{"compound": "H6 K1 Rh1 Zn1", "space_group": "P312", "method": "DFT-r2SCAN", "average Bader charge of K [e]": 0.84, "average Bader charge of Rh [e]": 0.22, "average Bader charge of Zn [e]": 0.93, "average Bader charge of H [e]": -0.33}